Simulation summary

Task: estimate the r2SCAN result for CoB (Pnma).
Answer: average QTAIM atomic volume of Co 8.7 Å³ and average QTAIM atomic volume of B 6.4 Å³